DFT results

Crystal, Symmetry, System, Theory, Remark, Result
"initially bare Al(110), after adsorbing 26.7 O per nm²", -, "removal of one surface atom as AlO(g), 0.90 nm² cell", r2SCAN+rVV10, "not checked against measurements; a rebuilt layer, which a real surface needn't reach; an upper bound", "E_removal (easiest site found, any ligands from the surface) 8.11 eV"
SiClI(ads) → SiI(ads) + Cl(ads) on Si-terminated IrSi(011) (axes b < a < c), -, -, harmonic transition-state theory on r2SCAN+rVV10//rev-vdW-DF2, the same calculation in rev-vdW-DF2 missed its lab check on barriers; an adsorbate has partly split, "log10(k_rev/s⁻¹) at 300 °C, per site at unit coverages 8.7"
zinc-blende GaSb, F-43m, "H on Sb's site, charge -2, H relaxed off the site, like an interstitial beside a vacancy, no free-carrier scattering, 1e20 defects/cm³", r2SCAN + T-matrix and Boltzmann transport, "this method missed its lab check on dopants that give free carriers; the defect's scattering is probably a little low; rough, as an atom is too loosely held to be harmonic", relative decrease in lattice thermal conductivity κ_L at 300 K 77 %; increase in inverse thermal conductivity at 300 K 90 m K/kW
molybdenum adatom on copper (111), -, unreacted with the surface, r2SCAN+rVV10, this method missed its lab check, "adatom binding energy E_b, free-atom reference (positive = bound) 2.54 eV"